Computed values

## Sr₃Mn₂WO₉ (P-3m1)
r²SCAN+U results
minimum tungsten–oxygen bond distance d_min: 1.91 angstrom
minimum manganese–oxygen bond distance d_min: 1.94 angstrom
minimum strontium–oxygen bond distance d_min: 2.68 angstrom

## Hf2Ti4Al3C3 (C2/c)
r²SCAN results
zz component of the Hf electric-field-gradient tensor in its principal axis system: 16.3 ×10²¹ V/m²
asymmetry parameter η of the Hf EFG tensor: 0.01
abs(CQ) for Hf: 1326 MHz
highest NQR transition frequency for Hf: 284 MHz

## Pd2RhGe (Fmmm)
r²SCAN results
g(EF): 0.60 per eV per atom

## PtAsTe (P2₁3)
r²SCAN results
computed band-gap energy (incl. SOC): 0.00 eV

## C₄H₁₄N₂O₁₁S₂U (C2/c)
r²SCAN+rVV10 results
B/G ratio: 2.71
longitudinal wave speed cL: 4.29 km/s
transverse speed of sound: 2.13 km/s
mean sound velocity vm: 2.39 km/s
ΘD: 340 K
minimum lattice contribution to the thermal conductivity: 1.1 W/m·K

## Tl₂CuPdF₆ (I4/mmm)
r²SCAN results
Cu spin moment magnitude (with SOC): 0.69 μ_B
Pd spin moment magnitude (with SOC): 1.28 μ_B

## ordered MnI₁.₅Br₀.₅ (P3m1)
r²SCAN+U+rVV10 results
electron DOS mass mde: 3.4 m0
300 K effective density of conduction-band states NC: 1.6e+20 cm^-3
energy separation to the next conduction band of the same spin: 0.46 eV
exchange splitting between the conduction band minima of the two spin channels: 0.03 eV
hole effective mass mp*: 1.7 m0
hole DOS effective mass: 2.6 m0

## Ti4NiGa3 (Pmm2)
r²SCAN results
magnetisation μ0M: 0.11 T
spin polarisation at the Fermi level: 17 %